Computed values

With PBE+D3, we obtain for Cs2In2(Te4O10)(TeO3)2 (P-1) an enthalpy of formation of -1.3 eV/atom.